compound  case  theory  remark  work function [eV]
TaSSe  two-dimensional structure  DFT-PBE  doubtful  5.0
Fe₂AsI  two-dimensional structure, +1% uniaxial strain in its plane, at right angles to a shortest lattice vector, other dimensions held  DFT-HSE06  doubtful: this k-mesh is coarse for a metal  5.3
TiZrTaSe₆  two-dimensional structure  DFT (LDA)  -  5.3
SnGeS2TeSe  sheet, +2% uniaxial strain in its plane, at right angles to a shortest lattice vector  DFT-PBE  -  5.3
CuGaSSe  two-dimensional structure  DFT-PBE  doubtful  5.3
CrTe₂  two-dimensional structure  DFT-PBEsol  not the ground state  5.1
HgGaSSe  two-dimensional structure  DFT-PBE  doubtful  5.8
SnSiSSe3  sheet, +1.2% biaxial strain in its plane  DFT (LDA)  doubtful  5.9
ZrTiSe₃Te  two-dimensional structure  DFT-PBEsol  doubtful  5.1
Ti2GeO2  sheet  AM05  doubtful  5.1
TiReS₂Se₂  two-dimensional structure  DFT (LDA)  doubtful  5.8
MoReS₄  two-dimensional structure, +1.5% biaxial strain in its plane  MS2  -  4.5